TaS$_2$Br$_2$ (C2/m, monoclinic) / r2SCAN+rVV10 / V/N 24.2 Å³ per atom
NaTa$_7$Sn$_2$C$_6$ (R3m, rhombohedral), He interstitial defect / r²SCAN / E$_{bind}$ (single He interstitial) -0.91 eV / relaxation volume of one He interstitial 3.0 Å^3 / difference in total cell magnetic moment (with minus without one interstitial He atom) 0.00 Bohr magnetons